DFT results

Calculations on gaseous Te(NH2)(OtBu) (name: amido(tert-butoxo)tellurium) with ωB97M-V//ωB97X-D3(BJ) yield a change in the cation's energy on relaxing from the neutral's geometry of -0.37 eV.
Calculations on gaseous Fe(chd)(CO)3 (name: tricarbonyl(1,3-cyclohexadiene)iron) with ωB97M-V//ωB97X-D3(BJ) yield a change in the cation's energy on relaxing from the neutral's geometry of -0.70 eV.
With ωB97M-V//ωB97X-D3(BJ), we obtain for gaseous Ni(CO)2(NCMe) (name: (acetonitrile)dicarbonylnickel) a change in the cation's energy on relaxing from the neutral's geometry (the cation is rearranged) of -1.67 eV.
With ωB97M-V//ωB97X-D3(BJ), we obtain for gaseous Co(MeCp)(chd) (name: (1,3-cyclohexadiene)(methylcyclopentadienyl)cobalt) a change in the cation's energy on relaxing from the neutral's geometry of -0.46 eV.
With ωB97M-V//ωB97X-D3(BJ), we obtain for gaseous SbCl2(NEt2) (name: dichloro(diethylamido)antimony) (remark: the ion is at best metastable) a change in the cation's energy on relaxing from the neutral's geometry of -0.56 eV.
With ωB97M-V//ωB97X-D3(BJ), we obtain for gaseous W(PF3)4 (name: tetrakis(trifluorophosphine)tungsten) a change in the cation's energy on relaxing from the neutral's geometry of -0.67 eV and a change in the anion's energy on relaxing from the neutral's geometry of -0.31 eV.
Calculations on gaseous La(NHMe)3 (name: tris(methylamido)lanthanum) with ωB97M-V//ωB97X-D3(BJ) yield a change in the cation's energy on relaxing from the neutral's geometry (the cation is rearranged) of -0.70 eV.
Calculations on gaseous YCl2(NEt2) (name: dichloro(diethylamido)yttrium) with ωB97M-V//ωB97X-D3(BJ) yield a change in the cation's energy on relaxing from the neutral's geometry of -0.49 eV and a change in the anion's energy on relaxing from the neutral's geometry (the anion is rearranged) of -0.80 eV.